r2SCAN predicts that tetragonal (P42/nmc) HfO2 (clamped to the polar phase's (111) plane at 0% biaxial strain, in its own lowest orientation) (remark: the same calculation in r2SCAN+rVV10 missed its lab check) has a total energy relative to the ferroelectric orthorhombic (Pca2_1) film of 83.0 meV per formula unit.